Calculated properties

Task: estimate the HSE06 (partly with r2SCAN force constants) + T-matrix and Boltzmann transport result for Mn on C's site in 3C-SiC in F-43m (charge +1, 2 unpaired electrons, Mn relaxed off the site, like an interstitial beside a vacancy, no free-carrier scattering, 1e20 defects/cm³) (remark: the same calculation in r2SCAN missed its lab check on dopants that give free carriers; the defect's scattering is probably a little low; leaves out scattering by the defect's spin or reorientation; from a small supercell, whose images affect the defect strongly).
Answer: ⟨τ$_{ph}$-def⁻¹⟩ at 2 THz (IFC perturbation only) 0.35 ns⁻¹, ⟨τ$_{ph}$-def⁻¹⟩ at 3 THz (IFC perturbation only) 2.1 ns⁻¹, ⟨τ$_{ph}$-def⁻¹⟩ at 4 THz (IFC perturbation only) 9.1 ns⁻¹, ⟨τ$_{ph}$-def⁻¹⟩ at 6 THz (IFC perturbation only) 130 ns⁻¹, ⟨τ$_{ph}$-def⁻¹⟩ at 8 THz (IFC perturbation only) 220 ns⁻¹ and ⟨τ$_{ph}$-def⁻¹⟩ at 12 THz (IFC perturbation only) 140 ns⁻¹